Computed values

tetragonal Ga₃AlP₄ [I4̄2m] was studied in r2SCAN+rVV10, where its E_form equals -0.6 eV/atom.

eta-Zr₃Zn₃O was studied in r2SCAN, where its E_form equals -1.1 eV/atom.

Within Boltzmann equation in r2SCAN+U, Ni2GeO4 [Fd-3m] (remark: without scattering by spins) is found to have a lattice thermal conductivity anisotropy κ_max/κ_min at 300 K (r2SCAN+U, BTE) of 1.00, a r2SCAN+U BTE phonon thermal conductivity κph in the direction of poorest heat conduction at 300 K of 37.15 W/m·K, a directionally averaged κL at 300 K (BTE, r2SCAN+U) of 37.15 W/m·K and a κl,avg at T = 300 K and grain size d = 50 nm from r²SCAN+U of 11.7 W/m·K.

Within r2SCAN+rVV10, Rb2BaO2 [P-3m1] is found to have an atomic volume of 24 A^3/atom.

Within HSE06, orthorhombic Na₂CuP [Cmcm] is found to have a theoretical energy gap of 1.3 eV.

orthorhombic SrRhAl₄ [Pmma] was studied in r2SCAN, where its current spin polarization (I_maj − I_min)/(I_maj + I_min) equals 0.00 %, its minimum plasma energy ħω_p over all directions equals 3.24 eV, its ħω_p (largest principal component) equals 4.54 eV, its ρλ product equals 21.5 10⁻¹⁶ Ω m², its minimum ρλ over the transport axes equals 17.1 10⁻¹⁶ Ω m² and its ρλ along the worst axis equals 29.7 10⁻¹⁶ Ω m².

Within r2SCAN, wurtz-stannite Ag₂CdSiS₄ is found to have a G of 16 GPa and a Young's modulus E of 45 GPa.

Within a photodiode's simulation (drift-diffusion, with HSE06's gap and AMSET on r2SCAN's bands), cubic Tm₂Sn₂O₇ (thulium stannate) [Fd3̄m] is found to have a PD bandwidth of 4.18 GHz, a bandwidth-efficiency product of 4.18 GHz, a saturation photocurrent density of 499.5 A/cm² and a photodiode quantum efficiency (QE) at 193 nm of 100 %.

Within r2SCAN+rVV10, cubic In₄Sb₃P [P4̄3m] is found to have a G of 24 GPa and a Young's modulus E of 63 GPa.

the orthorhombic HoCoSi₂ (1 1 0) surface [Cmcm] (no spin) was studied in r2SCAN, where its surface energy per unit area equals 1.7 J m⁻².

tetragonal Ba₃Ta₂O₈ [I4₁/a] was studied in HSE06, where its theoretical direct band gap equals 5.53 eV.

hexagonal SrGa₁₂O₁₉ (strontium hexagallate) [P6₃mc] was studied in Boltzmann equation in r2SCAN, where its wave-like tunneling fraction of the lattice thermal conductivity at 300 K from the Boltzmann transport equation with r2SCAN equals 37.70 % and its mean fractional phonon linewidth ⟨Γ/ω⟩ at T = 300 K from r²SCAN equals 4.9 %.

Within perturbation theory (r2SCAN), hexagonal cadmium sulphide is found to have an optical dielectric constant (AMSET input) of 5.4.

Within r2SCAN+U, orthorhombic MgFeTi₄O₁₀ [Amm2] (remark: without scattering by spins) is found to have a lattice thermal conductivity along the a axis at 300 K from the Boltzmann transport equation with r2SCAN+U of 6.80 W/m·K, a b-axis κL at 300 K from the phonon BTE with r2SCAN+U of 8.20 W/m·K, a c-axis lattice thermal conductivity at 300 K from the Boltzmann transport equation with r2SCAN+U of 7.81 W/m·K, a maximum directional κL at 300 K from the r2SCAN+U phonon Boltzmann transport equation of 8.20 W/m·K and an average lattice thermal conductivity of the isotopically pure crystal at 300 K (BTE, r2SCAN+U) of 7.62 W/m·K.

orthorhombic RaTa₈O₁₄ [Pbam] was studied in AMSET without the carriers' screening of phonons (r2SCAN's bands fitted to HSE06's, with spin-orbit coupling), where its relative contribution of polar optical phonons to hole scattering in the pure crystal at 600 K equals 87 %, its p-type power factor anisotropy at 600 K (AMSET, best-axis peak over worst-axis value at the same doping) equals 2.5, its peak thermoelectric power factor (PF) for holes along the most favorable axis calculated with AMSET at 600 K equals 1.9 μW/(cm K²), its electrical conductivity σ computed with AMSET for 10¹⁹ cm⁻³ hole doping at 600 K equals 1 S/cm and its μp from AMSET at 600 K and 10¹⁹ holes/cm³ equals 1 cm²/Vs.

tetragonal Ti₂VGe₂ [P4/mbm] was studied in r2SCAN, where its E_form equals -0.6 eV/atom.

Within PBEsol, monoclinic BiTeO₄ [Cc] is found to have an E_form of -1.2 eV/atom.

Within r2SCAN, the triclinic Sr₆Nb₂O₁₁ (1 0 3̄) surface [P1] is found to have a surface energy per unit area of 1.0 J m⁻².

Within r2SCAN, rhombohedral K₃AuS₂ [R3̄c] is found to have a κph,a (300 K, r2SCAN BTE) of 1.44 W/m·K, a κL along b at 300 K (r2SCAN, phonon BTE) of 1.44 W/m·K, a lattice thermal conductivity κL in the c direction at 300 K from the phonon BTE with the r2SCAN functional of 1.96 W/m·K, a mean free path above which phonons carry half of the heat at 300 K (Boltzmann transport, r²SCAN) of 27.0 nm, a directionally averaged lattice thermal conductivity κl at 300 K for a monoisotopic composition (Peierls–Boltzmann equation, r2SCAN) of 1.62 W/m·K and a Γ_4ph/Γ_total of heat-carrying phonons at 300 K (r2SCAN, BTE) of 9.7 %.

Within PBEsol, with HSE06's band energies, ZnBeO2 [Pna21] (carriers: electrons) is found to have a μe (best axis, full e–ph matrix elements) of 200 cm²/Vs, a product of the electron mobility and the 3/2 power of the relative DOS effective mass of 46 cm²/Vs, an electron transport lifetime τtr of 42 fs, an absolute value of the Seebeck coefficient S at n = 10¹⁸ cm⁻³ (n-type, same model) of 330 μV/K, an acoustic-phonon resistivity share ρac/ρ for electrons (nearest 5%) of 15 % and an electron density-of-states effective mass (HSE06) of 0.40 m_e.

the orthorhombic Cu₄Se₅S (0 2 1) surface [Pmmn] was studied in r2SCAN, where its surface energy per unit area equals 0.3 J m⁻².

tetragonal Ta₂Ru [I4/mmm] was studied in PBEsol, where its atomic volume equals 16 A^3/atom.

Within GW (G0W0 from r2SCAN), cubic CaF₂ (calcium fluoride) [Fm3̄m] is found to have a theoretical energy gap of 11.6 eV. Experiment gives it a band gap of 12.0 eV (fluorite).

The (001) surface of TlIn2GaTe4 [I222] was studied in r2SCAN+rVV10, where its surface energy per unit area equals 0.3 J m⁻².

In2V2O7 [C2/m] was studied in r2SCAN+U, where its crystal density equals 5.02 g cm⁻³ and its energy relative to competing phases equals 26 meV per atom.

12R-Ba₄ZrRu₃O₁₂ was studied in r2SCAN, where its E_form equals -2.4 eV/atom.

B1 barium oxide was studied in HSE06, where its atomic volume equals 21 A^3/atom.

Within strained cells' stresses (r2SCAN+rVV10), stannite Cu2ZnSiTe4 [I-42m] is found to have an AMSET input longitudinal modulus of 97 GPa.

Within r2SCAN, a (0 0 1) slab of powellite (calcium molybdate) is found to have a surface energy per unit area of 0.6 J m⁻².

Within r2SCAN, orthorhombic Cs₂Zn₃F₈ [Cmmm] is found to have a crystal density of 5.48 g cm⁻³, an energy relative to competing phases of 53 meV per atom and a cohesive energy (E_coh) of 3.68 eV/atom.

YAuSi [P63mc] was studied in PBEsol, where its crystal density equals 8.72 g cm⁻³, its energy relative to competing phases equals -21 meV per atom and its N(EF) equals 0.45 per eV per atom.

Within r2SCAN, rhombohedral BiSbSeBr [R3̄m] is found to have an atomic volume of 34 A^3/atom.